DFT results

Zr$_{2}$Sc$_{6}$C$_{7}$ (space group No. 225) was studied in r2SCAN, where its heat of formation equals -0.62 eV/atom.
Within HSE06, TaRuSb (space group F-43m) is found to have a heat of formation of -0.61 eV/atom.
Ta$_{7}$S$_{12}$ (space group No. 162) was studied in r²SCAN+rVV10, where its heat of formation equals -1.25 eV/atom.
RuSc$_{3}$Br$_{4}$ (space group No. 11) was studied in r²SCAN+rVV10, where its heat of formation equals -1.45 eV/atom.